P hopping along O-Ge(for Si⁴⁺)-O at a Si(001)/SiO2 interface, model A (around 28: Si-O-Si 148° and 148°)
functional: HSE06
energy difference for the hop (final minus initial): 0.03 eV
migration energy barrier: 1.62 eV

O* on Pt_ML/Ir(111) after O2 exposure (3 L, T = 400 K)
functional: kinetic Monte Carlo on PET-MAD (a learned potential)
oxygen coverage: 0.44 ML

O2 on 3/4 ML O/Os(0001) under -1% lattice strain
functional: BEEF-vdW (VASP)
O2 dissociation barrier: 0.93 eV
energy change on dissociative chemisorption of O2: -1.83 eV
work function Φ before O2 reaches the surface: 6.38 eV

substitutional Se on Ge site 2 (5 Ti, 2 Ge and 1 Si neighbors) in the amorphous Ti0.50(Si,Ge)0.50 contact film on Si0.5Ge0.5 (sample 2)
functional: PET-MAD (a learned potential, unrelaxed)
segregation energy relative to the bulk: -1.94 eV

Al-doped a-Ti0.33(Si,Ge)0.67/Si0.5Ge0.5 contact (sample 4, dopant on Ge site 4 in plane 2, next to 1 Ti, 3 Ge and 1 Si)
functional: r2SCAN
volume change on adding the dopant: -0.529 Å^3
residual energy following removal of the dopant impurity: 0.00075 eV
absolute residual volume change after dopant removal: 0.23 Å^3

boron jump along the Si⁰-Si²⁺-O linkage (entry 32, Si-Si = 2.36 Å, Si-O-Si = 142°) with its Si²⁺ replaced by Ge in model A of the Si(001)-SiO2 interface strained by -5.0%
functional: PET-MAD (a learned potential)
formation energy (reference: atom in c-Si): 3.36 eV
energy difference for the hop (final minus initial): -1.03 eV

insertion of In(SH) into the H3Si–SiH3 bond
functional: CCSD(T) (PySCF, jul-cc-pV(D+d)Z)
insertion barrier relative to separated reactants: 179.27 kJ mol⁻¹
net energy change from reactants to products: 2.02 kJ mol⁻¹
ΔEST of the inserting species: 258.51 kJ mol⁻¹

oxygen adsorbed on a single atomic layer of aluminum on silver (111) subjected to +3% strain
functional: PET-MAD (a learned potential)
oxygen adsorption energy (θ = 1/4 ML): -5.27 eV
differential Ead of O (θ from 1/4 to 1/2 ML): -5.65 eV
energy of adsorption of additional oxygen from 1/2 up to 1 monolayer coverage: -6.90 eV
perpendicular O vibrational frequency at 1/4 ML: 303 cm^-1

monolayer Ir/Pd(111) surface with adsorbed oxygen
functional: PET-MAD (a learned potential)
oxygen adsorption energy (θ = 1/4 ML): -3.59 eV
differential Ead of O (θ from 1/4 to 1/2 ML): -2.87 eV
energy of adsorption of additional oxygen from 1/2 up to 1 monolayer coverage: -1.56 eV
perpendicular O vibrational frequency at 1/4 ML: 491 cm^-1

S hopping along Si⁰-Si¹⁺-O at a Si(110)/SiO2 interface, model D (entry 16: Si-Si 2.34 Å, Si-O-Si 128°)
functional: PET-MAD (a learned potential)
energy difference for the hop (final minus initial): 0.704 eV
migration energy barrier: 2.32 eV

As for Si in plane 4 (site 1, with 4 Si as neighbours) at a contact of amorphous Zr0.50Si0.50 on Si, sample 1
functional: r2SCAN
volume change on adding the dopant: 1.81 Å^3
residual energy following removal of the dopant impurity: -0.00036 eV
absolute residual volume change after dopant removal: 0.20 Å^3

Σ5(310) GB in Cu with S substituted at the compressed site (3× supercell)
functional: PET-MAD (a learned potential)
segregation energy normalised per defect: -0.757 eV
GB expansion eGB: 0.502 Å

(10-11) grain boundary of Ru interstitially co-doped with C at site 1 and O at site 2
functional: PET-MAD (a learned potential, grain ang: 16, relaxed ang: 12)
segregation energy normalised per defect: -0.725 eV
EGB: -1.37 J/m^2
GB expansion eGB: 0.866 Å

insertion of Sn(OH)2 into the H3Sn–NH2 bond
functional: OrbMol (a learned potential, on PBE0 structures)
well depth of the reactant complex: 96.25 kJ mol⁻¹
insertion barrier relative to separated reactants: 64.48 kJ mol⁻¹
net energy change from reactants to products: 35.99 kJ mol⁻¹

(10-13) grain boundary in Ru with interstitial C at site 1 and substitutional C at the tight site
functional: r²SCAN (our DFT code, relaxing)
segregation energy normalised per defect: -0.0237 eV
GB expansion eGB: 0.826 Å
GB resistance-area product (RA): 0.6939 fΩ m²

boron migration along the Si⁰–Si³⁺–O pathway in model A of the interface between (110) silicon and SiO2 (entry 34, with Si–Si bond length 2.42 Å and Si–O–Si bond angle 143°) under an applied strain of -1.2%
functional: PET-MAD (a learned potential)
energy difference for the hop (final minus initial): 0.569 eV
migration energy barrier: 1.68 eV